First-principles data

formula	space group	system	functional	distance from H to Zn (the 3 nearest Zn) [Å]	stretching force constant between H and Zn (the 3 nearest Zn) [eV/Å²]	distance from H to Ga (the nearest Ga) [Å]	stretching force constant between H and Ga (the nearest Ga) [eV/Å²]
IGZO	R3m, No. 160	hydrogen-for-oxygen substitution (H_O), ordered configuration, O site with Ga_1Zn_3 coordination, +1 charge state	HSE06	1.92	-0.1	2.66	-0.5